{"formula": "TaPtGa", "sg": "P63/mmc", "xc": "PET-OMat-S (machine-learned potential)", "min. optical phonon freq. at Γ (imag. as negative) [cm-1]": 49.04}
{"formula": "ZrCoZn", "sg": "No. 63", "case": "uniaxial strain ∥ [001]: +0.8%", "xc": "MACE-MPA-0 (machine-learned potential)", "min. optical phonon freq. at Γ (imag. as negative) [cm-1]": 117.5}
{"formula": "BaAgGa₆", "sg": "No. 123", "xc": "PET-OMat-S (machine-learned potential)", "min. optical phonon freq. at Γ (imag. as negative) [cm-1]": 12.21}
{"formula": "L12 TiAl₃", "sg": "No. 221", "case": "uniaxial strain ∥ [110]: +1%", "xc": "DFT-PBEsol", "min. optical phonon freq. at Γ (imag. as negative) [cm-1]": 257.1}
{"formula": "Pd₂CuSn₂", "sg": "No. 164", "xc": "DFT-HSE06", "min. optical phonon freq. at Γ (imag. as negative) [cm-1]": 80.81}
{"formula": "BiOF", "sg": "No. 186", "xc": "DFT-PBEsol", "min. optical phonon freq. at Γ (imag. as negative) [cm-1]": 58.39, "average high-frequency dielectric constant": 5.969, "long-wavelength refractive index n∞ averaged over polarisation directions": 2.443, "ne − no": 0.047, "observed": "BiOF (zavaritskite, P4/nmm): refractive index 2.213 (at 589 nm)"}
{"formula": "Mg₃Zn₂Te₅", "sg": "No. 119", "xc": "DFT-PBEsol", "remark": "doubtful: two programs disagree under PBEsol", "min. optical phonon freq. at Γ (imag. as negative) [cm-1]": 31.71, "ne − no": -0.042}
{"formula": "Ca₄MgSe₅", "sg": "No. 166", "xc": "PET-OMAD-S (machine-learned potential)", "min. optical phonon freq. at Γ (imag. as negative) [cm-1]": 57.86, "average lattice thermal conductivity at room temperature [W/mK]": 6.642, "phonon thermal conductivity κph in the plane normal to c at room temperature [W/mK]": 6.417, "phonon thermal conductivity along the c-axis at room temperature [W/mK]": 7.092, "Tr(κL)/3 at room temperature with zero isotopic mass variance [W/mK]": 6.938}
{"formula": "TiAl3-type Pd3In", "sg": "I4/mmm", "case": "+2% biaxial strain in the (110) plane", "xc": "DFT-r2SCAN", "min. optical phonon freq. at Γ (imag. as negative) [cm-1]": 122.9}
{"formula": "CdMg₇S₅Se₃", "sg": "No. 156", "xc": "PET-OMat-S (machine-learned potential)", "min. optical phonon freq. at Γ (imag. as negative) [cm-1]": 24.45}
{"formula": "Ag₂NaAsSe₄", "sg": "No. 82", "case": "same cell size and shape as Ag₂CuAsSe₄", "xc": "DFT-PBEsol", "min. optical phonon freq. at Γ (imag. as negative) [cm-1]": -52.02}
{"formula": "NbWSiC₃", "sg": "No. 156", "case": "(101̄0) in-plane biaxial strain of -1.6%", "xc": "PET-OMat-S (machine-learned potential)", "min. optical phonon freq. at Γ (imag. as negative) [cm-1]": 54.32}